Computed values

Crystal & Space group & System & Method & Remark & Square-wire resistivity at 295 K (5 nm wide) [μΩ cm] & Square-wire resistivity at 295 K (10 nm wide) [μΩ cm] & Square-wire resistivity at 295 K (20 nm wide) [μΩ cm] \\
\hline
LiRhAl2 & Fm-3m & single-crystalline, (001) top surface, in-plane current with I ⟂ [110], specularity parameter p = 0 at all surfaces & r²SCAN + a Boltzmann size-effect model & not checked against measurements; its bulk resistivity comes from a calculation that missed its lab check & 25.2 & 16.7 & 12.4 \\